Simulation summary

According to r²SCAN+rVV10, N4SiSnZn2 (Pmn21) has a crystallographic density Dx of 5.95 g/cm3, an energy relative to competing phases of 19 meV atom⁻¹ and a cohesive energy per atom of 4.42 eV atom⁻¹.
At the r²SCAN level, AuZn5 (P-62m) shows a crystallographic density Dx of 9.99 g/cm3, an energy relative to competing phases of 1 meV atom⁻¹, a cohesive energy per atom of 1.92 eV atom⁻¹ and a density of states at the Fermi level of 0.15 per eV per atom.
At the r²SCAN level, NSn2Ti6 (P-3m1) (ISPIN = 1) shows a crystallographic density Dx of 6.17 g/cm3, a cohesive energy per atom of 5.14 eV atom⁻¹ and a density of states at the Fermi level of 0.777 per eV per atom.
According to r²SCAN+rVV10, CuSeTeY (P21/c) has a crystallographic density Dx of 6.55 g/cm3, an energy relative to competing phases of 22 meV atom⁻¹ and a cohesive energy per atom of 4.69 eV atom⁻¹.